DFT results

[HSE06, as a correction to r²SCAN] chalcopyrite CaGeN2, (110) facet: HSE06 ionisation potential (IP) = 4.95 eV, HSE06 electron affinity = 0.95 eV